1. α-cristobalite SiO2(101) with a single-silanol density of 4.9 nm⁻², band of the O-H stretch of weakly hydrogen-bonded OH bonded to Si (the higher in wavenumber of 2 such; 3 modes per cell) at the reacting site before the step O-H* + Hf(OMe)4 → O-Hf(OMe)3* + MeOH, supercell cross-section 1.6 nm²: rev-vdW-DF2 (remark: such values missed their lab check in r2SCAN+rVV10) harmonic wavenumber (intensity-weighted mean) 3622 cm-1